DFT results

- the aqueous half-reaction [Ni(NH3)4(H2O)2]³⁺ + e⁻ ⇌ [Ni(NH3)4(H2O)2]²⁺: ωB97M-V/SMD//B3LYP-D4 with 12 explicit outer waters (remark: the method's mean absolute error on like measurements is 0.19 V) standard-state reduction potential referenced to SHE 1.77 V
- the aqueous half-reaction [WOF3(H2O)2] + H⁺ + e⁻ ⇌ [WF3(OH)(H2O)2]: ωB97M-V/C-PCM//B3LYP-D4 with no outer waters (remark: the same calculation in ωB97M-V/SMD missed its lab check) standard-state reduction potential referenced to SHE -0.74 V
- aqueous [WO2F2(H2O)2]/[WOF2(OH)(H2O)2] couple, [WO2F2(H2O)2] + H⁺ + e⁻ ⇌ [WOF2(OH)(H2O)2]: ωB97M-V/SMD//B3LYP-D4 with no outer waters (remark: this method missed its lab check; the method's mean absolute error on like measurements is 0.49 V) standard-state reduction potential referenced to SHE -0.43 V
- aqueous [TiF3(OH)(H2O)2]/[TiF3(H2O)3] couple, [TiF3(OH)(H2O)2] + H⁺ + e⁻ ⇌ [TiF3(H2O)3]: ωB97M-V/SMD//B3LYP-D4 with no outer waters (remark: this method missed its lab check; the method's mean absolute error on like measurements is 0.49 V) standard-state reduction potential referenced to SHE -0.07 V
- the aqueous half-reaction [WOCl2(OH)(H2O)2] + H⁺ + e⁻ ⇌ [WCl2(OH)2(H2O)2]: PBE0-D3(BJ)/SMD//B3LYP-D4 with 12 explicit outer waters (remark: the method's mean absolute error on like measurements is 0.19 V) standard-state reduction potential referenced to SHE -0.57 V
- the aqueous half-reaction [TiOCl3(H2O)2]⁻ + e⁻ ⇌ [TiCl3(OH)2(H2O)]²⁻: ωB97M-V/C-PCM//B3LYP-D4 with no outer waters and a literature proton hydration energy (remark: the same calculation in ωB97M-V/SMD missed its lab check) standard-state reduction potential referenced to SHE -0.40 V
- the aqueous half-reaction [Cu(C6H6NO6)(H2O)2]⁻ + e⁻ ⇌ [Cu(C6H6NO6)(H2O)]²⁻ + H2O, ligand, in any protonation state: nitrilotriacetate: ωB97M-V/SMD//B3LYP-D4 with no outer waters and a literature proton hydration energy (remark: this method missed its lab check; the method's mean absolute error on like measurements is 0.49 V) standard-state reduction potential referenced to SHE -0.31 V
- [WOF5]⁻ + H⁺ + e⁻ ⇌ [WF5(OH)]⁻ couple in water: LC-ωPBE-D3(BJ)/SMD//B3LYP-D4 with no outer waters (remark: the same calculation in ωB97M-V/SMD missed its lab check; the method's mean absolute error on like measurements is 0.44 V) standard-state reduction potential referenced to SHE -0.36 V